La2Si3O9 [C2/m] was studied in r2SCAN shifted to the HSE06 gap, where its principal index of refraction at λ = 589 nm with vibration direction 43° from c equals 1.84, its refractive index at 589 nm for light polarized along b equals 1.87 and its refractive index at 589 nm in a direction 22° from the a axis equals 1.90. Cd5Se4S [P3m1] was studied in r2SCAN+rVV10 shifted to the HSE06 gap, where its index of refraction at 589 nm for light polarized perpendicular to the c-axis equals 2.62 and its index of refraction along c at a wavelength of 589 nm equals 2.68. Y(SH)2Cl [P21/m] was studied in r2SCAN+rVV10 shifted to the HSE06 gap, where its refractive index at 589 nm in a direction 46° from the a axis equals 2.07, its principal index of refraction at λ = 589 nm with vibration direction 33° from c equals 2.11 and its refractive index at 589 nm for light polarized along b equals 2.13. C9H12O3 [#2] was studied in r2SCAN+rVV10 shifted to the HSE06 gap, where its principal refractive index at 589 nm approximately along b* equals 1.55, its principal index of refraction at λ = 589 nm with vibration direction 48° from c equals 1.61 and its refractive index at 589 nm in a direction 39° from the a axis equals 1.69. chalcopyrite BeGeAs2 was studied in r2SCAN shifted to the HSE06 gap, where its index of refraction at 589 nm for light polarized perpendicular to the c-axis equals 3.85 and its index of refraction along c at a wavelength of 589 nm equals 3.77. Within r2SCAN+U+rVV10 shifted to the HSE06 gap, Cs2FeSnBr6 [#71] is found to have a real part of the refractive index for E ∥ a at 589 nm of 2.24, a refractive index at 589 nm for light polarized along b of 2.23 and an index of refraction along c at a wavelength of 589 nm of 2.22. Within r2SCAN shifted to the HSE06 gap, RaBe2H6 [#15] is found to have a refractive index along a* (λ = 589 nm) of 1.88, a refractive index at 589 nm for light polarized along b of 1.92 and an index of refraction along c at a wavelength of 589 nm of 1.96. Within r2SCAN shifted to the HSE06 gap, NaBi3O2(AsO4)2 [P1] is found to have a refractive index for 589 nm light polarised at an angle of 57° to the b-axis of 2.04, an index of refraction along c at a wavelength of 589 nm of 2.08 and a refractive index at 589 nm in a direction 33° from the a axis of 2.12.